Ba2IrAl [R3m] by r²SCAN → a-axis lattice constant 4.364 angstrom, unit-cell parameter c 27.19 angstrom, density ρ 5.487 g/cm3, mean nearest-neighbour (NN) spacing 2.954 angstrom, average nearest-neighbor distance around Al (CN = 3) 2.519 angstrom
pyrite-type PdN2 [Pa-3], Br substituting for N, 1 in 32 by r²SCAN → a-axis lattice constant 5.107 angstrom, mean distance between the dopant and the closest atom 1.844 angstrom
In4Ga3Sb7 [R3] by r²SCAN → a-axis lattice constant 11.91 angstrom, unit-cell parameter c 11.04 angstrom
Sc3Bi2Se [C2/m] by r²SCAN → a-axis lattice constant 7.141 angstrom, b-axis length 12.34 angstrom, unit-cell parameter c 7.168 angstrom
Ta2AlC MAX phase [P6_3/mmc], substitutional In impurity at the Ta site (In_{Ta}), 1/16 substitution by r²SCAN → a-axis lattice constant 3.081 angstrom, unit-cell parameter c 14.05 angstrom, average bond length at the dopant site (3 nearest neighbors) 2.473 angstrom, change in average atomic volume 1.103 %
cubic Laves phase ZrCo2, substitutional Y impurity at the Zr site (Y_{Zr}), 1/8 substitution by r²SCAN → a-axis lattice constant 6.866 angstrom, average bond length at the dopant site (16 nearest neighbors) 2.916 angstrom, change in average atomic volume 1.116 %
BaAu2Sn [P6_3/mmc] by r²SCAN → a-axis lattice constant 4.767 angstrom, unit-cell parameter c 11.32 angstrom
Sr2Ag3In4Sn [P-4m2] by r²SCAN → a-axis lattice constant 4.581 angstrom, unit-cell parameter c 12.40 angstrom